With DFT-PBEsol, we obtain for a free-standing 0.46 nm diameter [110] nanowire of Ni (space group Fm-3m) (4 atoms per repeat) an average change in bond distances from the unrelaxed bulk cut to the optimized geometry of -2.9 % and a maximum wire width measured from nucleus to nucleus of 3.3 Å.